First-principles data

At the DFT-HSE06 level, SrGaSbO<sub>5</sub> (C2/c, no. 15) shows a HSE06 lattice thermal conductivity in the a direction at 300 K from the phonon BTE of 5.75 W m-1 K-1, a HSE06-BTE κ<sub>l</sub> ∥ b at 300 K of 4.71 W m-1 K-1, a c-axis lattice thermal conductivity at 300 K from the Boltzmann transport equation with HSE06 of 5.68 W m-1 K-1, a HSE06 BTE mean free path Λ<sub>50</sub> at 50% thermal conductivity accumulation at 300 K of 32.9 nm, an isotropic average of κ<sub>l</sub> at 300 K in the absence of isotopic disorder (HSE06 Boltzmann transport calculation) of 5.85 W m-1 K-1 and a fraction of the scattering of heat-carrying phonons arising from four-phonon (4ph) processes in an HSE06 Boltzmann transport calculation at 300 K of 8.5 %.